DFT results

hydroxylated low-cristobalite SiO2(101) with 4.9 non-geminal silanols per nm², etch step (*O)2SiF2 + H2O(g) → (*O)SiF2(OH) + *OH (H2O breaking the Si-O back bond; once the site has reacted with 1 HF), 1.63 nm² cell by ωB97M-V//r2SCAN+rVV10 (remark: r2SCAN+rVV10 missed its lab check on barriers; a higher saddle may lie on the way) => activation energy from the adsorbed state 1.43 eV, saddle-point energy relative to the separated reactants 0.77 eV, activation barrier in the reverse direction 0.93 eV